Simulation summary

Calculations on an O atom (bonded to 1 In, 1 Ga and 1 Zn; 1.78 Å from the defect) at interstitial H (charge +1; as a hydroxyl; nearest metals Zn at 2.3 Å, Ga at 2.4 Å, Zn at 2.8 Å, In at 3.0 Å and Ga at 3.1 Å) in InGaZnO4 in the amorphous phase with LAK on r²SCAN geometries (remark: such values missed their lab check; a learned potential made the glass; the structure isn't a minimum in HSE06; includes a lasting rearrangement of the glass) yield a ¹⁷O C_Q of 2.81 MHz.